Simulation summary

r2SCAN with semicore states predicts that an In atom (bonded to 5 O at 2.06 to 2.23 Å) in a-InGaZnO4 at a low density of 4.75 g/cm³ (non-defective cell, melt-quench realization 2) (remark: such values missed their lab check, which had only other elements; a learned potential made the glass) has a quadrupole coupling C_Q of ¹¹⁵In of -180 MHz.